Computed values

When triclinic C2F6O3 (space group P-1) is calculated with r2SCAN+D3(BJ), the lattice constant a is 4.742 Å, the lattice constant b is 7.378 Å, the lattice constant c is 7.863 Å, the density is 2.304 g/cm³, the mean distance to the nearest neighbour is 1.346 Å and the shortest distance from O to its first shell of neighbours is 1.390 Å. We ran DFT-r2SCAN on tetragonal Ta8AlGaGe2 (space group P422) (ε_biax = +1.2% in the (001) plane) and found that its lattice constant a is 6.346 Å, its lattice constant c is 5.080 Å, its density is 13.71 g/cm³, its mean distance to the nearest neighbour is 2.644 Å, its shortest distance from Ta to its first shell of neighbours is 2.696 Å and its longest distance from Ta to its first shell of neighbours is 3.389 Å. When rhombohedral Ta2CoAl3 (space group R-3m) (at p = 10 GPa) is calculated with DFT-r2SCAN, the lattice constant a is 4.977 Å, the lattice constant c is 11.61 Å, the density is 10.04 g/cm³, the mean distance to the nearest neighbour is 2.552 Å, the shortest distance from Ta to its first shell of neighbours is 2.834 Å and the longest distance from Ta to its first shell of neighbours is 3.047 Å. When Al2NP (space group Pmn21) (+2% biaxial strain in the (001) plane) is calculated with DFT-r2SCAN, the lattice constant a is 3.493 Å, the lattice constant b is 6.294 Å, the lattice constant c is 5.472 Å, the density is 2.732 g/cm³, the mean distance to the nearest neighbour is 2.035 Å and the shortest distance from N to its first shell of neighbours is 1.936 Å. When skutterudite IrSb3 (ε_biax = -1.6% in the (111) plane) is calculated with DFT-r2SCAN, the lattice constant a is 9.265 Å, the density is 9.318 g/cm³, the mean distance to the nearest neighbour is 2.613 Å, the shortest distance from Ir to its first shell of neighbours is 2.612 Å, the longest distance from Ir to its first shell of neighbours is 2.633 Å and the strain normal to the (111) plane is 1.171 %. In experiments on unstrained IrSb3 (skutterudite, Im-3), a = 9.25 Å and the density is 9.35 g/cm³. We ran DFT-r2SCAN on cubic AgSn2 (space group Fm-3m) (ε_biax = -1.6% in the (111) plane) and found that its lattice constant a is 6.775 Å, its density is 7.394 g/cm³, its mean distance to the nearest neighbour is 2.923 Å, its shortest distance from Sn to its first shell of neighbours is 2.923 Å, its longest distance from Sn to its first shell of neighbours is 2.942 Å and its strain normal to the (111) plane is 4.815 %. When orthorhombic AgIn2NiBi2 (space group F222) is calculated with DFT-r2SCAN, the lattice constant a is 5.664 Å, the lattice constant b is 9.775 Å, the lattice constant c is 9.818 Å, the density is 9.949 g/cm³, the mean distance to the nearest neighbour is 2.912 Å and the mean distance from Bi to its 15 nearest neighbours is 3.386 Å. We ran r2SCAN+rVV10 on PtSnSeS2 (space group C2/m) (-1.5% biaxial strain in the (010) plane) and found that its lattice constant a is 14.86 Å, its lattice constant b is 3.654 Å, its lattice constant c is 9.447 Å, its density is 6.339 g/cm³, its mean distance to the nearest neighbour is 2.388 Å and its shortest distance from S to its first shell of neighbours is 2.345 Å. When CsPSSe2 (space group Immm) (-0.8% uniaxial strain along [100]) is calculated with DFT-HSE06, the lattice constant a is 7.475 Å, the lattice constant b is 9.647 Å, the lattice constant c is 9.898 Å, the density is 3.293 g/cm³, the mean distance to the nearest neighbour is 2.468 Å and the shortest distance from S to its first shell of neighbours is 2.141 Å. We ran DFT-r2SCAN on trigonal HfTiSn2C4 (space group P3m1) (ε_biax = -1% in the (11-20) plane) and found that its lattice constant a is 3.502 Å, its lattice constant c is 11.31 Å, its density is 7.011 g/cm³, its mean distance to the nearest neighbour is 2.111 Å, its shortest distance from Hf to its first shell of neighbours is 2.146 Å and its longest distance from Hf to its first shell of neighbours is 2.158 Å. When rhombohedral InGeTe2 (space group R-3m) is calculated with DFT-r2SCAN, the lattice constant a is 4.308 Å, the lattice constant c is 21.16 Å, the density is 6.484 g/cm³ and the mean distance to the nearest neighbour is 3.025 Å. We ran DFT-r2SCAN on Al4As3Sb (space group Pmm2) (+1% biaxial strain in the (001) plane) and found that its lattice constant a is 4.143 Å, its lattice constant b is 8.296 Å, its lattice constant c is 5.740 Å, its density is 3.825 g/cm³, its mean distance to the nearest neighbour is 2.495 Å and its shortest distance from Al to its first shell of neighbours is 2.458 Å. We ran DFT-r2SCAN on trigonal Cs2CoS2F (space group P-3m1) and found that its lattice constant a is 3.674 Å, its lattice constant c is 11.35 Å, its density is 5.106 g/cm³, its mean distance to the nearest neighbour is 2.637 Å, its shortest distance from F to its first shell of neighbours is 2.897 Å and its longest distance from F to its first shell of neighbours is 2.897 Å. When tetragonal TaSiAs (space group P4/nmm) is calculated with DFT-r2SCAN, the lattice constant a is 3.501 Å, the lattice constant c is 7.877 Å, the density is 9.771 g/cm³ and the mean distance to the nearest neighbour is 2.608 Å. Experiment gives TaSiAs (P4/nmm) a = 3.499, c = 7.857 Å (tetragonal). When orthorhombic YZrIr2Al (space group F222) is calculated with DFT-r2SCAN, the lattice constant a is 5.833 Å, the lattice constant b is 5.836 Å, the lattice constant c is 11.68 Å, the density is 9.882 g/cm³, the mean distance to the nearest neighbour is 2.723 Å and the mean distance from Al to its 8 nearest neighbours is 2.773 Å. When monoclinic KAlSe2 (space group C2) is calculated with DFT-PBEsol, the lattice constant a is 12.37 Å, the lattice constant b is 7.303 Å, the lattice constant c is 6.090 Å, the density is 2.775 g/cm³, the mean distance to the nearest neighbour is 2.603 Å and the β of the conventional cell is 102.9 °. When Sm2Rh6BC (space group Fm-3m) is calculated with DFT-PBEsol, the lattice constant a is 8.329 Å, the density is 10.82 g/cm³ and the mean distance to the nearest neighbour is 2.238 Å. We ran DFT-r2SCAN on rhombohedral Pd3Ag (space group R-3m) and found that its lattice constant a is 5.583 Å, its lattice constant c is 6.859 Å, its density is 11.49 g/cm³, its mean distance to the nearest neighbour is 2.791 Å and its mean distance from Ag to its 12 nearest neighbours is 2.794 Å. When orthorhombic Sr3PdAs4 (space group Immm) (ε_biax = +2.4% in the (001) plane) is calculated with DFT-r2SCAN, the lattice constant a is 4.900 Å, the lattice constant b is 5.965 Å, the lattice constant c is 15.36 Å, the density is 4.948 g/cm³, the mean distance to the nearest neighbour is 2.782 Å and the shortest distance from Pd to its first shell of neighbours is 2.520 Å. We ran HSE06+D3 on Sr2CdI6 (space group P-31m) (at 1.5 GPa) and found that its lattice constant a is 7.810 Å, its lattice constant c is 6.765 Å, its density is 4.875 g/cm³ and its mean distance to the nearest neighbour is 3.059 Å. When SnPtS4 (space group P-3m1) (at 0.5 GPa) is calculated with r2SCAN+D3(BJ), the lattice constant a is 3.594 Å, the lattice constant c is 10.98 Å, the density is 5.974 g/cm³, the mean distance to the nearest neighbour is 2.473 Å, the shortest distance from Sn to its first shell of neighbours is 2.550 Å and the longest distance from Sn to its first shell of neighbours is 2.550 Å. When SrTiPt2Al (space group I-4m2) is calculated with DFT-r2SCAN, the lattice constant a is 4.199 Å, the lattice constant c is 11.48 Å, the density is 9.069 g/cm³ and the mean distance to the nearest neighbour is 2.713 Å. We ran r2SCAN+D3(BJ) on monoclinic HfSnPt2Se8 (space group P2/m) (+2.4% [100] uniaxial strain) and found that its lattice constant a is 6.539 Å, its lattice constant b is 3.744 Å, its lattice constant c is 11.71 Å, its density is 7.641 g/cm³, its mean distance to the nearest neighbour is 2.562 Å and its shortest distance from Se to its first shell of neighbours is 2.518 Å. When rhombohedral MgGa (space group R-3m) is calculated with DFT-PBEsol, the lattice constant a is 3.113 Å, the lattice constant c is 13.56 Å, the density is 4.116 g/cm³ and the mean distance to the nearest neighbour is 2.887 Å.